LaY3Sc4O12 [Pm] was studied in r²SCAN, where its rms displacement at 298 K (Sc, a) equals 0.063 Å, its rms displacement at 298 K (Sc, b) equals 0.063 Å, its rms displacement at 298 K (Sc, c) equals 0.062 Å, its rms displacement at 298 K (O, a) equals 0.081 Å, its rms displacement at 298 K (O, b) equals 0.089 Å and its rms displacement at 298 K (O, c) equals 0.079 Å.

3R-NbSe2 [R3m] was studied in r2SCAN+rVV10, where its rms displacement at 298 K (Nb, c) equals 0.088 Å, its rms displacement at 298 K (Nb, perpendicular to c) equals 0.071 Å, its rms displacement at 298 K (Se, c) equals 0.083 Å and its rms displacement at 298 K (Se, perpendicular to c) equals 0.084 Å.

MgFeSn2O6 [P1] was studied in r2SCAN+U, where its rms displacement at 298 K (Sn, a) equals 0.056 Å, its rms displacement at 298 K (Sn, b) equals 0.057 Å, its rms displacement at 298 K (Sn, c) equals 0.064 Å, its rms displacement at 298 K (O, a) equals 0.071 Å, its rms displacement at 298 K (O, b) equals 0.072 Å and its rms displacement at 298 K (O, c) equals 0.076 Å.

Within r2SCAN+U, NbVO4 [P2/c] is found to have a rms displacement at 298 K (O, a) of 0.074 Å, a rms displacement at 298 K (O, b) of 0.073 Å and a rms displacement at 298 K (O, c) of 0.071 Å.

rutile SnO2 was studied in r²SCAN, where its rms displacement at 298 K (Sn, c) equals 0.048 Å, its rms displacement at 298 K (Sn, perpendicular to c) equals 0.057 Å, its rms displacement at 298 K (O, c) equals 0.062 Å and its rms displacement at 298 K (O, perpendicular to c) equals 0.079 Å.

CuMgRhF6 [P42nm] was studied in r²SCAN, where its rms displacement at 298 K (Cu, c) equals 0.090 Å, its rms displacement at 298 K (Cu, perpendicular to c) equals 0.111 Å, its rms displacement at 298 K (Mg, c) equals 0.084 Å, its rms displacement at 298 K (Mg, perpendicular to c) equals 0.092 Å, its rms displacement at 298 K (Rh, c) equals 0.073 Å and its rms displacement at 298 K (Rh, perpendicular to c) equals 0.078 Å.

Within r2SCAN+U, LiCrW2O8 [C2/c] is found to have a rms displacement at 298 K (Li, a) of 0.124 Å, a rms displacement at 298 K (Li, b) of 0.157 Å, a rms displacement at 298 K (Li, c) of 0.115 Å, a rms displacement at 298 K (Cr, a) of 0.058 Å, a rms displacement at 298 K (Cr, b) of 0.061 Å and a rms displacement at 298 K (Cr, c) of 0.059 Å.

Within r2SCAN+rVV10, Tl2TeS3 [Pnma] is found to have a rms displacement at 298 K (S, a) of 0.156 Å, a rms displacement at 298 K (S, b) of 0.136 Å and a rms displacement at 298 K (S, c) of 0.146 Å.

ScGe [Cmcm] was studied in r²SCAN, where its rms displacement at 298 K (Sc, a) equals 0.075 Å, its rms displacement at 298 K (Sc, b) equals 0.074 Å, its rms displacement at 298 K (Sc, c) equals 0.078 Å, its rms displacement at 298 K (Ge, a) equals 0.075 Å, its rms displacement at 298 K (Ge, b) equals 0.079 Å and its rms displacement at 298 K (Ge, c) equals 0.074 Å.

KYbSiS4 [P21] was studied in r²SCAN, where its rms displacement at 298 K (K, a) equals 0.186 Å, its rms displacement at 298 K (K, b) equals 0.185 Å, its rms displacement at 298 K (K, c) equals 0.134 Å, its rms displacement at 298 K (Yb, a) equals 0.093 Å, its rms displacement at 298 K (Yb, b) equals 0.106 Å and its rms displacement at 298 K (Yb, c) equals 0.112 Å.

Within r2SCAN+rVV10, AgScP2S6 [P-31c] is found to have a rms displacement at 298 K (Ag, c) of 0.317 Å, a rms displacement at 298 K (Ag, perpendicular to c) of 0.198 Å, a rms displacement at 298 K (Sc, c) of 0.126 Å, a rms displacement at 298 K (Sc, perpendicular to c) of 0.097 Å, a rms displacement at 298 K (P, c) of 0.109 Å and a rms displacement at 298 K (P, perpendicular to c) of 0.094 Å.

YVO3 [C2/c] was studied in r2SCAN+U, where its rms displacement at 298 K (O, a) equals 0.079 Å, its rms displacement at 298 K (O, b) equals 0.080 Å and its rms displacement at 298 K (O, c) equals 0.078 Å.

Al11O15N [P1] was studied in r²SCAN, where its rms displacement at 298 K (N, a) equals 0.057 Å, its rms displacement at 298 K (N, b) equals 0.054 Å and its rms displacement at 298 K (N, c) equals 0.058 Å.

Ca2AlTaO6 [P21/c] was studied in r²SCAN, where its rms displacement at 298 K (Ca, a) equals 0.078 Å, its rms displacement at 298 K (Ca, b) equals 0.082 Å, its rms displacement at 298 K (Ca, c) equals 0.079 Å, its rms displacement at 298 K (Al, a) equals 0.058 Å, its rms displacement at 298 K (Al, b) equals 0.058 Å and its rms displacement at 298 K (Al, c) equals 0.057 Å.

Within r2SCAN+U, ZnMnTi2O6 [R3] is found to have a rms displacement at 298 K (O, c) of 0.081 Å and a rms displacement at 298 K (O, perpendicular to c) of 0.074 Å.

Within r²SCAN, LaPdSn [P-62m] is found to have a rms displacement at 298 K (La, c) of 0.087 Å, a rms displacement at 298 K (La, perpendicular to c) of 0.086 Å, a rms displacement at 298 K (Pd, c) of 0.098 Å, a rms displacement at 298 K (Pd, perpendicular to c) of 0.103 Å, a rms displacement at 298 K (Sn, c) of 0.085 Å and a rms displacement at 298 K (Sn, perpendicular to c) of 0.086 Å.

Within r2SCAN+U, NaMnCrF6 [P321] is found to have a rms displacement at 298 K (Na, c) of 0.112 Å, a rms displacement at 298 K (Na, perpendicular to c) of 0.119 Å, a rms displacement at 298 K (Mn, c) of 0.108 Å, a rms displacement at 298 K (Mn, perpendicular to c) of 0.096 Å, a rms displacement at 298 K (Cr, c) of 0.103 Å and a rms displacement at 298 K (Cr, perpendicular to c) of 0.089 Å.

Ca2SnI6 [P-31m] was studied in r2SCAN+rVV10, where its rms displacement at 298 K (Ca, c) equals 0.184 Å, its rms displacement at 298 K (Ca, perpendicular to c) equals 0.140 Å, its rms displacement at 298 K (Sn, c) equals 0.188 Å, its rms displacement at 298 K (Sn, perpendicular to c) equals 0.141 Å, its rms displacement at 298 K (I, c) equals 0.159 Å and its rms displacement at 298 K (I, perpendicular to c) equals 0.159 Å.

Within r2SCAN+rVV10, Mg2CdTeSe2 [Cmc21] is found to have a rms displacement at 298 K (Mg, a) of 0.132 Å, a rms displacement at 298 K (Mg, b) of 0.128 Å, a rms displacement at 298 K (Mg, c) of 0.134 Å, a rms displacement at 298 K (Cd, a) of 0.138 Å, a rms displacement at 298 K (Cd, b) of 0.145 Å and a rms displacement at 298 K (Cd, c) of 0.151 Å.

Within r²SCAN, SnGe3O8 [Immm] is found to have a rms displacement at 298 K (Sn, a) of 0.043 Å, a rms displacement at 298 K (Sn, b) of 0.058 Å, a rms displacement at 298 K (Sn, c) of 0.051 Å, a rms displacement at 298 K (Ge, a) of 0.047 Å, a rms displacement at 298 K (Ge, b) of 0.052 Å and a rms displacement at 298 K (Ge, c) of 0.061 Å.

Within r²SCAN, MgZn2-type LuRe2 is found to have a rms displacement at 298 K (Lu, c) of 0.063 Å, a rms displacement at 298 K (Lu, perpendicular to c) of 0.065 Å, a rms displacement at 298 K (Re, c) of 0.059 Å and a rms displacement at 298 K (Re, perpendicular to c) of 0.060 Å.

Within r2SCAN+rVV10, Mg(H2PO4)2·2H2O [P21/c] is found to have a rms displacement at 298 K (Mg, a) of 0.095 Å, a rms displacement at 298 K (Mg, b) of 0.084 Å, a rms displacement at 298 K (Mg, c) of 0.086 Å, a rms displacement at 298 K (H, a) of 0.160 Å, a rms displacement at 298 K (H, b) of 0.162 Å and a rms displacement at 298 K (H, c) of 0.152 Å.

Within r2SCAN+U, BaV4O9 [P2/c] is found to have a rms displacement at 298 K (O, a) of 0.088 Å, a rms displacement at 298 K (O, b) of 0.082 Å and a rms displacement at 298 K (O, c) of 0.087 Å.

CdSb2 [I4122] was studied in r2SCAN+rVV10, where its rms displacement at 298 K (Cd, c) equals 0.126 Å, its rms displacement at 298 K (Cd, perpendicular to c) equals 0.175 Å, its rms displacement at 298 K (Sb, c) equals 0.119 Å and its rms displacement at 298 K (Sb, perpendicular to c) equals 0.119 Å.

CaSnRuO6 [P-31c] was studied in r²SCAN, where its rms displacement at 298 K (O, c) equals 0.098 Å and its rms displacement at 298 K (O, perpendicular to c) equals 0.090 Å.

Within r²SCAN, orthorhombic AgAlO2 is found to have a rms displacement at 298 K (Ag, a) of 0.142 Å, a rms displacement at 298 K (Ag, b) of 0.117 Å, a rms displacement at 298 K (Ag, c) of 0.126 Å, a rms displacement at 298 K (Al, a) of 0.082 Å, a rms displacement at 298 K (Al, b) of 0.077 Å and a rms displacement at 298 K (Al, c) of 0.081 Å.

Within r²SCAN, Ba3Sr4O7 [Immm] is found to have a rms displacement at 298 K (O, a) of 0.104 Å, a rms displacement at 298 K (O, b) of 0.108 Å and a rms displacement at 298 K (O, c) of 0.103 Å.

RbDy2CuSe4 [Cmcm] was studied in r2SCAN+rVV10, where its rms displacement at 298 K (Rb, a) equals 0.107 Å, its rms displacement at 298 K (Rb, b) equals 0.109 Å, its rms displacement at 298 K (Rb, c) equals 0.144 Å, its rms displacement at 298 K (Dy, a) equals 0.086 Å, its rms displacement at 298 K (Dy, b) equals 0.095 Å and its rms displacement at 298 K (Dy, c) equals 0.093 Å.

Within r²SCAN, SrAl4Sb2O12 [I4/m] is found to have a rms displacement at 298 K (O, c) of 0.062 Å and a rms displacement at 298 K (O, perpendicular to c) of 0.071 Å.

AgZnIrF6 [P-31c] was studied in r²SCAN, where its rms displacement at 298 K (Ag, c) equals 0.117 Å, its rms displacement at 298 K (Ag, perpendicular to c) equals 0.132 Å, its rms displacement at 298 K (Zn, c) equals 0.155 Å, its rms displacement at 298 K (Zn, perpendicular to c) equals 0.107 Å, its rms displacement at 298 K (Ir, c) equals 0.129 Å and its rms displacement at 298 K (Ir, perpendicular to c) equals 0.098 Å.

Within r²SCAN, Li2SrSiO4 [P3121] is found to have a rms displacement at 298 K (O, c) of 0.080 Å and a rms displacement at 298 K (O, perpendicular to c) of 0.082 Å.

Within r²SCAN, Li2BeSiO4 [C2221] is found to have a rms displacement at 298 K (Li, a) of 0.119 Å, a rms displacement at 298 K (Li, b) of 0.105 Å, a rms displacement at 298 K (Li, c) of 0.091 Å, a rms displacement at 298 K (Be, a) of 0.073 Å, a rms displacement at 298 K (Be, b) of 0.075 Å and a rms displacement at 298 K (Be, c) of 0.073 Å.